First-principles data

* PbCdSTe in R3m, (11-20) surface plane, 8.5 Å film: RPBE (remark: doubtful: it includes the strain energy of another functional's geometry) surface energy per unit area 0.00 J m⁻²
* AlGa2N3 in Imm2, (100) surface plane, 4.7 Å film: r²SCAN ionization energy 5.56 eV
* HfZrSi2O8 in I-4m2, iron incorporated on the silicon sublattice (Fe_Si) (site 2 of 2), 1 in 6: WC (remark: doubtful) total magnetization of the cell 4 μB, maximum atom-resolved spin moment 2.995 μB
* Be3Cd2Zn2Te7 in R3m, As substituting for Te (site 1 of 7), 14.3% As: PBEsol calculated HOMO-LUMO energy gap ΔEHL 0.000 eV
* WTaGeSi3 in P4mm: LDA DOS within ~0.4 eV of EF 0.241 states/eV per atom
* SnSSe in P2/m, 2D form, 3 layers: PBE0 calculated lowest direct bandgap 2.345 eV
* GaAl7As8 in C2/m: PBEsol DOS within ~0.4 eV of EF 0.255 states/eV per atom
* In2AlSb3 in I-4m2, (100) surface, 4.5 Å film: PBE+D3 electron affinity χ 3.76 eV